{"formula": "YAlO3", "sg": "Pnma, #62", "case": "Cu at an interstitial site", "xc": "r2SCAN, against HSE06's band edges", "defect donor level below the conduction band edge [eV]": 1.59, "acceptor ionization energy [eV]": 6.11, "ionisation energy of the defect's deepest level with respect to the closer band edge [eV]": 1.97}
{"formula": "Ag2AuTaTe4", "sg": "P-42m", "case": "interstitial H", "xc": "r2SCAN+rVV10, against HSE06's band edges", "defect donor level below the conduction band edge [eV]": 1.23, "acceptor ionization energy [eV]": 0.46, "ionisation energy of the defect's deepest level with respect to the closer band edge [eV]": 0.46, "formation energy of H_i⁺ at the VBM [eV]": 1.43}
{"formula": "CuZn2GaTe4", "sg": "I-4", "case": "interstitial H", "xc": "r2SCAN, against HSE06's band edges", "defect donor level below the conduction band edge [eV]": 0.70, "acceptor ionization energy [eV]": 0.78, "ionisation energy of the defect's deepest level with respect to the closer band edge [eV]": 0.70, "formation energy of H_i⁺ at the VBM [eV]": 1.26}
{"formula": "Cu2GaBTe4", "sg": "I-4, #82", "case": "H at an interstitial site", "xc": "r2SCAN+rVV10, against HSE06's band edges", "defect donor level below the conduction band edge [eV]": 1.49, "acceptor ionization energy [eV]": 0.06, "ionisation energy of the defect's deepest level with respect to the closer band edge [eV]": 0.06, "formation energy of H_i⁺ at the VBM [eV]": 1.53}
{"formula": "BaNb8O14", "sg": "Pbam", "case": "interstitial H", "xc": "a hydrogen-like model (on r2SCAN's band mass)", "remark": "a hydrogen-like estimate", "defect donor level below the conduction band edge [eV]": 0.02, "ionisation energy of the defect's deepest level with respect to the closer band edge [eV]": 0.02}
{"formula": "NdTm3S6", "sg": "P2_1/m, #11", "case": "H at an interstitial site", "xc": "r2SCAN, against HSE06's band edges", "remark": "4f levels left out", "defect donor level below the conduction band edge [eV]": 0.36, "ionisation energy of the defect's deepest level with respect to the closer band edge [eV]": 0.36, "acceptor ionization energy [eV]": 1.43}
{"formula": "Tb2Ge2O7", "sg": "Fd-3m, #227", "case": "O-site vacancy", "xc": "r2SCAN+rVV10, against HSE06's band edges", "remark": "4f levels left out", "defect donor level below the conduction band edge [eV]": 1.74, "acceptor ionization energy [eV]": 4.94, "ionisation energy of the defect's deepest level with respect to the closer band edge [eV]": 1.74}
{"formula": "ordered ReSe1.5S0.5", "sg": "P-1, #2", "case": "H at an interstitial site", "xc": "a hydrogen-like model (on r2SCAN+rVV10's band mass)", "remark": "a hydrogen-like estimate", "defect donor level below the conduction band edge [eV]": 0.13, "ionisation energy of the defect's deepest level with respect to the closer band edge [eV]": 0.13}